{"compound": "orthorhombic CdZn₄S₃Te₂", "space_group": "Imm2", "method": "PET-OMAD-S (machine-learned potential)", "frequency of the lowest Γ-point optical mode (negative values denote imaginary frequencies) [cm-1]": 33.82}
{"compound": "orthorhombic carbon dioxide (CO₂)", "space_group": "Pbcn", "system": "-1.5% biaxial strain in the (100) plane", "method": "r2SCAN+D3(BJ)", "frequency of the lowest Γ-point optical mode (negative values denote imaginary frequencies) [cm-1]": -25.80}
{"compound": "orthorhombic Co₅Ni₇", "space_group": "Cmmm", "method": "MACE-MPA-0 (machine-learned potential)", "frequency of the lowest Γ-point optical mode (negative values denote imaginary frequencies) [cm-1]": 112.5}
{"compound": "tetragonal GdBi₂O₄Cl", "space_group": "P4/mmm", "system": "-3% biaxial strain in the (001) plane", "method": "PBE0", "frequency of the lowest Γ-point optical mode (negative values denote imaginary frequencies) [cm-1]": 61.88}
{"compound": "monoclinic YScO₄", "space_group": "Cm", "method": "DFT-PBEsol", "frequency of the lowest Γ-point optical mode (negative values denote imaginary frequencies) [cm-1]": 163.9}
{"compound": "C28H14Cl2N4", "space_group": "P-1", "system": "+2.25% biaxial strain in the (001) plane", "method": "vdW-DF2", "frequency of the lowest Γ-point optical mode (negative values denote imaginary frequencies) [cm-1]": 46.51}
{"compound": "monoclinic magnesium metagermanate (MgGeO₃)", "space_group": "P2₁/m", "method": "MACE-MPA-0+D3(BJ) (machine-learned potential)", "frequency of the lowest Γ-point optical mode (negative values denote imaginary frequencies) [cm-1]": 85.26}
{"compound": "MnNiGe4", "space_group": "P4/mmm", "method": "PET-OMat-S (machine-learned potential)", "frequency of the lowest Γ-point optical mode (negative values denote imaginary frequencies) [cm-1]": 45.92}